Calculated properties

When cadmium at the aluminum position in wurtzite aluminum nitride (charge 0, spin 1/2, about C3v symmetry, nucleus: N with 3 Al at 1.90 Å and 1 Cd at 2.26 Å, with the most spin) is calculated with hybrid DFT (HSE06), the principal component of A(¹⁴N) with the smallest absolute value is -11.7 MHz, the ¹⁴N principal hyperfine coupling constant (middle by magnitude) is -11.7 MHz, the A(¹⁴N) principal value (largest in magnitude) is 72.9 MHz and the core polarisation term of the ¹⁴N isotropic HFCC is -28.2 MHz.